Sc2SnN in No. 194 was studied in DFT (r2SCAN), where its formation energy per atom equals -1.4 eV/atom. Ti3Ga5 in No. 47 was studied in AM05 (remark: doubtful: it includes the strain energy of another functional's geometry), where its formation energy per atom equals -0.5 eV/atom. BaNi2Ga in No. 194 was studied in TM (remark: doubtful: it includes the strain energy of another functional's geometry), where its formation energy per atom equals -0.3 eV/atom. Cd2GeSiN4 in No. 82 was studied in PET-OMAD-S (machine-learned potential), where its formation energy per atom equals -0.4 eV/atom. Within DFT (r2SCAN), Rh4NiAuZn6 in No. 139 is found to have a formation energy per atom of -0.4 eV/atom. KInPo in P21/m was studied in PET-MAD-S 1.6 (machine-learned potential), where its formation energy per atom equals -0.7 eV/atom. Within optB86b-vdW, Y2SiGe in Amm2 is found to have a formation energy per atom of -0.9 eV/atom. V6O in No. 162 was studied in DFT (PBEsol), where its formation energy per atom equals -0.5 eV/atom.